Computed values

We ran HSE06 on MoGa5 [C2/c] and found that its near-Fermi-level density of states (DOS, window half-width ≈ 0.4 eV) is 0.212 states/eV per atom.